formula, symmetry, theory, remark, formation energy referenced to the P4mm phases of Ir2CuZn and Ir2CuMg [meV per atom]
Ir6Cu3Mg2Zn, Cmm2, vdW-DF-cx, doubtful: it includes the strain energy of another functional's geometry, -7.888